DFT results

With PBEsol on rescaled r2SCAN geometries, we obtain for an interstitial S atom in rhodium monosilicide [No. 62] (preferred site, S with 1 Si and 3 Rh as neighbors, host Si displaced from regular lattice positions, H2S as S source and H2 as by-product) (remark: not checked against measurements) a solution energy E_sol excluding zero-point energy of 3.88 eV and a zero-point-corrected dissolution energy (zero-point term from r²SCAN) of 3.82 eV. With r2SCAN meta-GGA, we obtain for an interstitial Zn atom in titanium [No. 194] (remark: not checked against measurements; it pushes an atom of Ti off its site) a heat of solution of Zn from bulk zinc of 1.91 eV. With PBEsol on r2SCAN geometries, we obtain for V on Mo's site in Mo3Si [Pm-3n] (remark: not checked against measurements) a V impurity formation energy, referenced to bulk V and bulk Mo of -0.52 eV. With HSE06 on r2SCAN geometries, we obtain for an interstitial Y atom in amorphous hydrogenated silicon carbonitride, a-SiCN:H, containing 21 at.% H (charge q = +1, EF − E_VBM = Eg/2, mean of the per-cell minimum-energy sites) (remark: not checked against measurements; the glass is a bond-switching model; the guest binds to a flaw of the glass in some cells; the glass settled further in some cells) an incorporation energy relative to an isolated Y atom of -6.08 eV. With RPBE on r2SCAN geometries, we obtain for N-site Pt in tantalum nitride (Ta4N3) [No. 139] (ordered-vacancy NaCl-type structure, most stable of the symmetry-inequivalent sites) (remark: not checked against measurements) a dissolution energy of Pt with bulk Pt and N2 as reference states of 5.89 eV. Calculations on Ti-site Ga in pentatitanium trisilicide [No. 193] (lowest-energy inequivalent site, rich limits bounded by the elemental phases or spontaneous vacancy formation, competing compounds not considered) with r2SCAN meta-GGA (remark: not checked against measurements) yield a solution energy of Ga under Ti-rich conditions, relative to bulk Ga of 1.82 eV and a solution energy of Ga under Si-rich conditions, relative to bulk Ga of 0.52 eV. With PBEsol on r2SCAN geometries, we obtain for interstitially incorporated Hf in amorphous WSi2 (relaxed from the largest voids, site-averaged) (remark: not checked against measurements; a learned potential made the glass) a heat of solution relative to bulk Hf of -1.32 eV. With r2SCAN meta-GGA, we obtain for interstitially incorporated Au in amorphous Ru46W28N26 (relaxed from the largest voids, site-averaged) (remark: not checked against measurements; a learned potential made the glass; the glass settled further at some sites) a heat of solution relative to bulk Au of 1.12 eV.